First-principles data

PBEsol run on monoclinic Cd2Sn2AsP3 (space group No. 5), temperature: 300 finished: PBEsol phonon thermal conductivity in the c direction at 300 K from the Boltzmann transport equation = 12.49 W/m·K
PBEsol run on orthorhombic Bi2O2S (space group No. 58), temperature: 300 finished: PBEsol phonon thermal conductivity in the c direction at 300 K from the Boltzmann transport equation = 2.62 W/m·K
PBEsol run on orthorhombic BiNbO4 (space group No. 52), temperature: 300 finished: PBEsol phonon thermal conductivity in the c direction at 300 K from the Boltzmann transport equation = 2.02 W/m·K
PBEsol run on tetragonal AgZnInTe3 (space group No. 122), temperature: 300 finished: PBEsol phonon thermal conductivity in the c direction at 300 K from the Boltzmann transport equation = 2.41 W/m·K
PBEsol run on trigonal BaMg2P2 (space group No. 164), temperature: 300 finished: PBEsol phonon thermal conductivity in the c direction at 300 K from the Boltzmann transport equation = 4.87 W/m·K
PBEsol run on Hf3GeO8 (space group I-42m), temperature: 300 finished: PBEsol phonon thermal conductivity in the c direction at 300 K from the Boltzmann transport equation = 2.69 W/m·K
PBEsol run on chalcopyrite MgSiAs2, temperature: 300, grain: 20 finished: PBEsol phonon thermal conductivity in the c direction at 300 K from the Boltzmann transport equation = 10.90 W/m·K
PBEsol run on orthorhombic MgAl2GeN4 (space group No. 31), temperature: 300 finished: PBEsol phonon thermal conductivity in the c direction at 300 K from the Boltzmann transport equation = 81.13 W/m·K
PBEsol run on monoclinic AgGaSeS (space group No. 9), temperature: 300 finished: PBEsol phonon thermal conductivity in the c direction at 300 K from the Boltzmann transport equation = 1.00 W/m·K
PBEsol run on MgZrO3 (space group R-3), temperature: 300 finished: PBEsol phonon thermal conductivity in the c direction at 300 K from the Boltzmann transport equation = 8.66 W/m·K
PBEsol run on rhombohedral La2MgNiO6 (space group No. 148), temperature: 300 finished: PBEsol phonon thermal conductivity in the c direction at 300 K from the Boltzmann transport equation = 2.49 W/m·K
PBEsol run on tetragonal CuHg2AlS4 (space group No. 82), temperature: 300 finished: PBEsol phonon thermal conductivity in the c direction at 300 K from the Boltzmann transport equation = 1.16 W/m·K
PBEsol run on Al2SiTe (space group I-42d), temperature: 300 finished: PBEsol phonon thermal conductivity in the c direction at 300 K from the Boltzmann transport equation = 12.07 W/m·K
PBEsol run on Ca2ScSbO6 (space group P21/c), temperature: 300 finished: PBEsol phonon thermal conductivity in the c direction at 300 K from the Boltzmann transport equation = 6.20 W/m·K
PBEsol run on orthorhombic Ru2Si3, temperature: 300 finished: PBEsol phonon thermal conductivity in the c direction at 300 K from the Boltzmann transport equation = 4.22 W/m·K; vs measured: thermal conductivity = 4 W/(m K) (300 K, lattice part, n-type)
PBEsol run on spinel ZnCo2O4, temperature: 300 finished: PBEsol phonon thermal conductivity in the c direction at 300 K from the Boltzmann transport equation = 49.94 W/m·K
PBEsol run on monoclinic AgMgInTe3 (space group No. 8), temperature: 300 finished: PBEsol phonon thermal conductivity in the c direction at 300 K from the Boltzmann transport equation = 1.81 W/m·K
PBEsol run on cubic Ca6TiO8 (space group No. 225), temperature: 300 finished: PBEsol phonon thermal conductivity in the c direction at 300 K from the Boltzmann transport equation = 7.13 W/m·K
PBEsol run on hexagonal Y2O2S (space group P-3m1), temperature: 300 finished: PBEsol phonon thermal conductivity in the c direction at 300 K from the Boltzmann transport equation = 12.12 W/m·K
PBEsol run on Dy2TeS2 (space group Immm), temperature: 300 finished: PBEsol phonon thermal conductivity in the c direction at 300 K from the Boltzmann transport equation = 1.33 W/m·K
PBEsol run on rhombohedral HgCd4Te5 (space group No. 160), temperature: 300 finished: PBEsol phonon thermal conductivity in the c direction at 300 K from the Boltzmann transport equation = 1.94 W/m·K
PBEsol run on orthorhombic Ru2Ge3 (space group No. 60), temperature: 300 finished: PBEsol phonon thermal conductivity in the c direction at 300 K from the Boltzmann transport equation = 2.81 W/m·K
PBEsol run on LT-TiPtGe, temperature: 300 finished: PBEsol phonon thermal conductivity in the c direction at 300 K from the Boltzmann transport equation = 27.53 W/m·K
PBEsol run on monoclinic Ag2Ga2Te3Se (space group No. 5), temperature: 300 finished: PBEsol phonon thermal conductivity in the c direction at 300 K from the Boltzmann transport equation = 1.70 W/m·K